Calculated properties

1. RhHf3S6 (R-3): r²SCAN average QTAIM charge of Rh 0.41 e, average QTAIM charge of Hf 2.10 e, average QTAIM charge of S -1.12 e
2. Cu6AmO8Cl (Fm-3m): r2SCAN+U average QTAIM charge of Cu 1.19 e, average QTAIM charge of Am 2.41 e, average QTAIM charge of Cl -0.78 e, average QTAIM charge of O -1.10 e
3. Zr4Ti2Ga3N3 (C2/c): r²SCAN average QTAIM charge of Zr 1.58 e, average QTAIM charge of Ti 1.44 e, average QTAIM charge of Ga -1.12 e, average QTAIM charge of N -1.95 e
4. Ti2Ni-type Hf2Pt: r²SCAN average QTAIM charge of Hf 1.32 e, average QTAIM charge of Pt -2.63 e
5. SrYMg2Ni8 (R3m): r²SCAN average QTAIM charge of Sr 1.12 e, average QTAIM charge of Y 1.54 e, average QTAIM charge of Mg 1.53 e, average QTAIM charge of Ni -0.71 e
6. AlIr2O6 (P321): r²SCAN average QTAIM charge of Al 2.59 e, average QTAIM charge of Ir 1.95 e, average QTAIM charge of O -1.08 e
7. Tl2ZrI2Br4 (C2/m): r2SCAN+rVV10 average QTAIM charge of Tl 0.71 e, average QTAIM charge of Zr 2.20 e, average QTAIM charge of I -0.55 e, average QTAIM charge of Br -0.63 e
8. K2S2 (P-62m): r2SCAN+rVV10 average QTAIM charge of K 0.80 e, average QTAIM charge of S -0.80 e